Simulation summary

crystal, case, functional, remark, result
"indium zinc oxide (amorphous, 1 In per 2 Zn)", "In atom (bonded to 6 O at 2.13 to 2.26 Å), quenched structure 3, no defects", LAK on r2SCAN geometries, "such values missed their lab check, which had only other elements; a learned potential made the glass", C_Q(¹¹⁵In) -115 MHz
"indium gallium oxide (amorphous, 2 In per 1 Ga)", "In atom (bonded to 5 O; to 6 O without the defect; 1.78 Å from the defect) at an O vacancy (charge +2; the missing O was bonded to 3 In; nearest metals In at 1.8 Å, In at 2.1 Å, In at 2.5 Å, In at 3.3 Å and Ga at 3.3 Å)", DFT (r2SCAN), "such values missed their lab check, which had only other elements; a learned potential made the glass; includes a lasting rearrangement of the glass", C_Q(¹¹⁵In) 117 MHz; quadrupolar asymmetry parameter η_Q 0.74
"indium zinc oxide (amorphous, 1 In per 5 Zn)", "In atom (bonded to 4 O; to 5 O without the defect; 2.42 Å from the defect) at an O vacancy with one H 2.3 Å away (charge -1; as H on metal; the missing O was bonded to 1 In and 4 Zn; the metals nearest to the vacant site are Zn at 1.5 Å, Zn at 1.7 Å, Zn at 2.0 Å, Zn at 2.4 Å and In at 2.4 Å)", DFT (r2SCAN), "such values missed their lab check, which had only other elements; a learned potential made the glass; it may ionize in a larger cell; metals trap two of the electrons, and in HSE06 such forms are almost never as stable as charge +1", C_Q(¹¹⁵In) 151 MHz; quadrupolar asymmetry parameter η_Q 0.57
non-crystalline In–Ga–Zn oxide with [In]:[Ga]:[Zn] = 2:3:1, "In atom (bonded to 5 O at 2.00 to 2.35 Å), quenched structure 4, no defects", LAK on r2SCAN geometries, "such values missed their lab check, which had only other elements; a learned potential made the glass", C_Q(¹¹⁵In) -291 MHz
"indium zinc oxide (amorphous, 5 In per 1 Zn)", "In atom (bonded to 4 O; 3.63 Å from the defect) at an O vacancy holding one H (charge +1; as H on metal; the missing O was bonded to 3 In; nearest metals In at 2.0 Å, In at 2.0 Å, In at 2.2 Å, Zn at 3.3 Å and In at 3.6 Å)", HSE06 on r2SCAN geometries, "such values missed their lab check, which had only other elements; a learned potential made the glass", C_Q(¹¹⁵In) 290 MHz
"indium gallium oxide (amorphous, 1 In per 5 Ga)", "In atom (bonded to 5 O; 3.21 Å from the defect) at an O vacancy with one H 2.2 Å away (charge -1; as H on metal; the missing O was bonded to 3 Ga; the metals nearest to the vacant site are Ga at 1.5 Å, Ga at 1.6 Å, Ga at 2.2 Å, In at 3.2 Å and Ga at 3.4 Å)", HSE06 on r2SCAN geometries, "such values missed their lab check, which had only other elements; a learned potential made the glass; metals trap two of the electrons, and in HSE06 such forms are almost never as stable as charge +1; the sign means little, as η is near 1", C_Q(¹¹⁵In) -284 MHz
"indium gallium oxide (amorphous, 3 In per 1 Ga)", "In atom (bonded to 5 O at 2.06 to 2.27 Å), quenched structure 6, no defects", r2SCAN with semicore states, "such values missed their lab check, which had only other elements; a learned potential made the glass", C_Q(¹¹⁵In) 400 MHz
non-crystalline In–Ga–Zn oxide with [In]:[Ga]:[Zn] = 10:1:1, "In atom (bonded to 5 O at 2.00 to 2.31 Å), quenched structure 7, no defects", r2SCAN with semicore states, "such values missed their lab check, which had only other elements; a learned potential made the glass", C_Q(¹¹⁵In) -367 MHz
"indium gallium oxide (amorphous, 1 In per 1 Ga)", "In atom (bonded to 5 O; 2.88 Å from the defect) at interstitial H (charge -1; as H on metal; nearest metals Ga at 1.5 Å, Ga at 2.6 Å, Ga at 2.9 Å, In at 2.9 Å and Ga at 3.0 Å)", LAK on r2SCAN geometries, "such values missed their lab check, which had only other elements; a learned potential made the glass; usually not the lowest form at this charge; includes a lasting rearrangement of the glass", C_Q(¹¹⁵In) 245 MHz
non-crystalline In–Ga–Zn oxide with [In]:[Ga]:[Zn] = 2:1:2, "In atom (bonded to 7 O; 3.26 Å from the defect) at interstitial H (charge -1; as a hydroxyl; nearest metals Zn at 2.4 Å, Zn at 2.5 Å, In at 2.7 Å, In at 2.9 Å and In at 3.0 Å)", HSE06 on r2SCAN geometries, "such values missed their lab check, which had only other elements; a learned potential made the glass; it may ionize in a larger cell; metals trap two of the electrons, and in HSE06 such forms are almost never as stable as charge +1; includes a lasting rearrangement of the glass", C_Q(¹¹⁵In) -137 MHz
"indium zinc oxide (amorphous, 2 In per 1 Zn)", "In atom (bonded to 5 O at 2.02 to 2.21 Å), quenched structure 6, no defects", LAK on r2SCAN geometries, "such values missed their lab check, which had only other elements; a learned potential made the glass", C_Q(¹¹⁵In) 166 MHz
non-crystalline In–Ga–Zn oxide with [In]:[Ga]:[Zn] = 1:2:1, "In atom (bonded to 6 O; 2.66 Å from the defect) at an O vacancy with two H 2.2 and 4.7 Å away (charge +2; as one H on metal and a hydroxyl; the missing O was bonded to 2 In, 1 Ga and 1 Zn; the metals nearest to the vacant site are Zn at 2.0 Å, Ga at 2.1 Å, In at 2.5 Å, In at 2.9 Å and Ga at 3.2 Å)", HSE06 on r2SCAN geometries, "such values missed their lab check, which had only other elements; a learned potential made the glass", C_Q(¹¹⁵In) 171 MHz
non-crystalline In–Ga–Zn oxide with [In]:[Ga]:[Zn] = 1:4:1, "In atom (bonded to 6 O; 2.38 Å from the defect) at an O vacancy (charge +2; the missing O was bonded to 3 In and 1 Ga; nearest metals In at 2.4 Å, In at 2.5 Å, In at 2.5 Å, Ga at 2.5 Å and Ga at 3.2 Å)", LAK on r2SCAN geometries, "such values missed their lab check, which had only other elements; a learned potential made the glass; includes a lasting rearrangement of the glass", C_Q(¹¹⁵In) -206 MHz
amorphous In2O3, "In atom (bonded to 6 O; 2.94 Å from the defect) at interstitial H (charge -1; as a hydroxyl; nearest metals In at 2.5 Å, In at 2.6 Å, In at 2.8 Å, In at 2.9 Å and In at 3.3 Å)", HSE06 on r2SCAN geometries, "such values missed their lab check, which had only other elements; a learned potential made the glass; it may ionize in a larger cell; metals trap two of the electrons, and in HSE06 such forms are almost never as stable as charge +1; the sign means little, as η is near 1", C_Q(¹¹⁵In) 199 MHz
amorphous In-Ga-Zn oxide (In:Ga:Zn = 1:3:6), "In atom (bonded to 5 O at 2.10 to 2.17 Å), defect-free, quenched sample 6", LAK on r2SCAN geometries, "such values missed their lab check, which had only other elements; a learned potential made the glass", C_Q(¹¹⁵In) 148 MHz
amorphous In-Ga oxide (In:Ga = 1:2), "In atom (bonded to 6 O; to 5 O without the defect; 3.38 Å from the defect) at an O vacancy with one H 3.6 Å away (charge -1; as H on metal; the missing O was bonded to 1 In and 2 Ga; the metals nearest to the vacant site are In at 1.5 Å, Ga at 1.7 Å, In at 2.5 Å, Ga at 3.0 Å and Ga at 3.3 Å)", HSE06 on r2SCAN geometries, "such values missed their lab check, which had only other elements; a learned potential made the glass; metals trap two of the electrons, and in HSE06 such forms are almost never as stable as charge +1", C_Q(¹¹⁵In) 161 MHz
amorphous In-Ga-Zn oxide (In:Ga:Zn = 1:3:2), "In atom (bonded to 6 O at 2.07 to 2.34 Å), defect-free, quenched sample 6", LAK on r2SCAN geometries, "such values missed their lab check, which had only other elements; a learned potential made the glass", C_Q(¹¹⁵In) 176 MHz
non-crystalline In–Ga–Zn oxide with [In]:[Ga]:[Zn] = 4:1:1, "In atom (bonded to 6 O; 3.79 Å from the defect) at an O vacancy holding one H (charge -1; as H on metal; the missing O was bonded to 4 In; nearest metals In at 1.9 Å, In at 1.9 Å, In at 2.2 Å, In at 2.7 Å and In at 3.9 Å)", HSE06 on r2SCAN geometries, "such values missed their lab check, which had only other elements; a learned potential made the glass; it may ionize in a larger cell; metals trap two of the electrons, and in HSE06 such forms are almost never as stable as charge +1", C_Q(¹¹⁵In) 213 MHz
non-crystalline In–Ga–Zn oxide with [In]:[Ga]:[Zn] = 3:1:2, "In atom (bonded to 6 O; 3.47 Å from the defect) at an O vacancy holding two H (charge +2; as one H on metal and a hydroxyl; the missing O was bonded to 4 In; nearest metals In at 2.1 Å, In at 2.3 Å, In at 2.3 Å, In at 2.6 Å and Ga at 3.5 Å)", LAK on r2SCAN geometries, "such values missed their lab check, which had only other elements; a learned potential made the glass", C_Q(¹¹⁵In) -368 MHz
non-crystalline In–Ga–Zn oxide with [In]:[Ga]:[Zn] = 3:1:1, "In atom (bonded to 5 O; 2.62 Å from the defect) at interstitial H (charge +1; as a hydroxyl; nearest metals In at 2.4 Å, Zn at 2.5 Å, Zn at 2.6 Å, In at 2.6 Å and In at 2.6 Å)", HSE06 on r2SCAN geometries, "such values missed their lab check, which had only other elements; a learned potential made the glass", C_Q(¹¹⁵In) -293 MHz
amorphous InGaZnO4 (cooled at 3 K/ps), "In atom (bonded to 4 O and 1 H; to 5 O without the defect; 1.35 Å from the defect) at an O vacancy with one H 2.1 Å away (charge -1; as H on metal; the missing O was bonded to 2 In, 1 Ga and 1 Zn; the metals nearest to the vacant site are In at 1.3 Å, In at 2.1 Å, Ga at 2.3 Å, Zn at 2.7 Å and Ga at 3.4 Å)", LAK on r2SCAN geometries, "such values missed their lab check, which had only other elements; a learned potential made the glass; metals trap two of the electrons, and in HSE06 such forms are almost never as stable as charge +1", C_Q(¹¹⁵In) 266 MHz
non-crystalline In–Ga–Zn oxide with [In]:[Ga]:[Zn] = 5:1:3, "In atom (bonded to 6 O; 2.71 Å from the defect) at interstitial H (charge +1; as a hydroxyl; nearest metals Zn at 2.6 Å, In at 2.6 Å, In at 2.7 Å, In at 2.7 Å and In at 2.8 Å)", LAK on r2SCAN geometries, "such values missed their lab check, which had only other elements; a learned potential made the glass", C_Q(¹¹⁵In) -121 MHz
non-crystalline In–Ga–Zn oxide with [In]:[Ga]:[Zn] = 5:1:6, "In atom (bonded to 5 O; 3.89 Å from the defect) at interstitial H (charge -1; as a hydroxyl; nearest metals Zn at 2.6 Å, In at 2.7 Å, Ga at 2.8 Å, Zn at 2.8 Å and In at 2.8 Å)", LAK on r2SCAN geometries, "such values missed their lab check, which had only other elements; a learned potential made the glass; it may ionize in a larger cell; metals trap two of the electrons, and in HSE06 such forms are almost never as stable as charge +1", C_Q(¹¹⁵In) 174 MHz
"indium zinc oxide (amorphous, 1 In per 1 Zn)", "In atom (bonded to 5 O; 2.93 Å from the defect) at interstitial H (charge -1; as a hydroxyl; nearest metals Zn at 2.5 Å, Zn at 2.6 Å, Zn at 2.7 Å, In at 2.9 Å and Zn at 3.2 Å)", DFT (r2SCAN), "such values missed their lab check, which had only other elements; a learned potential made the glass; it may ionize in a larger cell; metals trap two of the electrons, and in HSE06 such forms are almost never as stable as charge +1", C_Q(¹¹⁵In) 300 MHz; quadrupolar asymmetry parameter η_Q 0.04